Computed values

compound; space group; case; method; remark; electronic DOS in a window of about ±0.2 eV centered on the Fermi energy [states/eV per atom]
ZrWSSe3; #156; -; PBE; doubtful; 0.176
Ti2MoPtSi4; #6; P = 4 GPa; PBEsol; -; 0.464